First-principles data

- Mn3Al9Ga (Cc), far pair: hybrid DFT (HSE06) DOS near E$_F$ (about ±0.4 eV) 0.319 states/eV per atom, spin polarization near E$_F$ -13.77 %, total magnetization of the cell 14.58 Bohr magnetons, highest spin magnetic moment among all atomic sites 3.159 Bohr magnetons
- Pb$_2$CdS$_3$ (Immm), (1 0 0) face, 4.0 Å slab: DFT (r2SCAN) electron affinity χ 2.8 eV
- Ti$_2$CoCu (P4mm): DFT (PBEsol) C$_{12}$ 133.5 GPa, C$_{13}$ 130.7 GPa, C$_{33}$ 191.8 GPa, C$_{44}$ 85.40 GPa, highest spin magnetic moment among all atomic sites 0.676 Bohr magnetons, Poisson's ratio from the Hill-averaged bulk and shear moduli 0.334
- BaMgAuZn (R3m): HSE12s+SOC DOS near E$_F$ (about ±0.2 eV) 0.464 states/eV per atom, mean Fermi velocity ⟨v$_F$⟩ 6.516 10⁵ m/s
- AlB$_2$ (P6/mmm), substitutional Au on the Al site (Au$_{Al}$), 4.17% Au doping: LAK DOS near E$_F$ (about ±0.4 eV) 0.128 states/eV per atom
- Ti$_{10}$SiGe (C2/m): SCAN+rVV10 (remark: doubtful: it includes the strain energy of another functional's geometry) E$_{form}$ -0.3 eV atom⁻¹
- InGa$_4$PAs$_4$ (R3m): DFT (r2SCAN) E$_{form}$ -0.4 eV atom⁻¹
- HfTi2VO8 (Cm), S substituting for O (site 2 of 8), 1 in 32: r2SCAN+D3(BJ)-ATM total magnetization of the cell 4 Bohr magnetons, highest spin magnetic moment among all atomic sites 0.807 Bohr magnetons
- Ba$_5$Mg (C2/m), (1 0 0) face, 20.5 Å slab: SOGGA DOS near E$_F$ (about ±0.2 eV) 1.656 states/eV per atom
- Sc$_4$TeSe (Cmcm): PET-OMat-S (machine-learned potential) arithmetic mean of the Voigt and Reuss shear moduli 38.78 GPa, isotropic Young's modulus in the Voigt–Reuss–Hill (VRH) scheme 98.66 GPa, ω$_{max}$(Γ) of the simulation cell 291.9 cm-1, mixing enthalpy with respect to I4/mmm Sc$_2$Te and I4/mmm Sc$_2$Se 24.34 meV/atom, Poisson's ratio from the Hill-averaged bulk and shear moduli 0.272, longitudinal acoustic velocity (polycrystalline average) 4.974 km/s
- BaPt$_2$Au$_3$ (P6/mmm): hybrid DFT (HSE06) calculated electronic band gap 0.0 eV
- Nb2AsP (Pc): DFT (r2SCAN) (remark: doubtful: the k-points may have missed a band edge, or a crossing of bands) calculated ε(lowest unoccupied) − ε(highest occupied) 0.192 eV
- Zr$_2$Mo$_6$S$_{15}$Cl (P1): PBEsol+DMFT largest persistent d-electron local moment in the paramagnet 0.197 Bohr magnetons, maximum instantaneous local moment of a d shell 1.748 Bohr magnetons
- V$_4$GaGe (P4/mmm), substitutional Sn on the Ge site (Sn$_{Ge}$), sublattice concentration 1/4: DFT-LDA DOS near E$_F$ (about ±0.4 eV) 0.802 states/eV per atom
- Ba$_2$SnTeS$_6$ (Pmn2$_1$): HSEsol (remark: doubtful: the result may have an error that comes from the set-up or the analysis) optical reflectance for 589 nm light 34.10 %, refractive index at 589 nm 3.606, optical constant k at λ = 589 nm 0.821, refractive index at 193 nm 1.869, optical constant k at λ = 193 nm 2.184
- LaNi$_2$BiAs (P4/nmm), (1 0 0) face, 6.6 Å slab: DFT-LDA (remark: doubtful: the cells may differ in a second way, such as a distortion that only some of them made, so their differences needn't come from the stated change) work function 4.0 eV
- TiV$_2$Ir (P4$_2$/mmc), neutral vanadium on the Ir site, 32-atom supercell: DFT-LDA DOS near E$_F$ (about ±0.4 eV) 0.933 states/eV per atom
- Nb$_2$WMo, (110) thin film, around 9 Å in thickness: DFT-LDA DOS near E$_F$ (about ±0.2 eV) 0.909 states/eV per atom
- NbMoSe3Te (Pmn21), sheet, 1 layer: HISS DOS near E$_F$ (about ±0.2 eV) 0.442 states/eV per atom
- BaPd$_6$Sb$_4$ (P$\bar{6}$m2), substitutional Sn on the Sb site (Sn$_{Sb}$) (9-fold site), sublattice concentration 1/12: DFT (r2SCAN) DOS near E$_F$ (about ±0.4 eV) 0.468 states/eV per atom
- Pd$_2$AuCuSn$_4$ (P$\bar{3}$m1): PET-MAD-S 1.6 (machine-learned potential) B$_0$ 90 GPa
- AgZnGa (I4mm), substitutional Al on the Zn site (Al$_{Zn}$), sublattice concentration 1/9: SOGGA11 (remark: doubtful: it includes the strain energy of another functional's geometry) ΔE$_{sub}$ 0.0 eV
- La2InGe2 (P4/mbm), Hg substituting for In, 1 in 6: DFT (PBEsol) ΔE$_{sub}$ 0.1 eV
- TiTa2Mo (Immm), (010) surface, 4.6 Å film: r2SCAN+SOC surface energy σ 2.5 J/m²